Calculated properties

SevenNet-l3i5 (machine-learned potential) run on CdCaGeP2 (P63mc), +1% uniaxial strain along [11-20] finished: energy relative to the unstrained cell = 0.320 meV/atom, uniaxial stress, positive in tension = 0.444 GPa